Q: What does EAM (force field) give for Pt3Ni3Al2 (Pmmm) (+2.4% (001) biaxial strain)?
A: The total energy per atom referenced to zero strain is 6.662 meV/atom and the average in-plane normal stress (+ tensile, − compressive) is 3.209 GPa.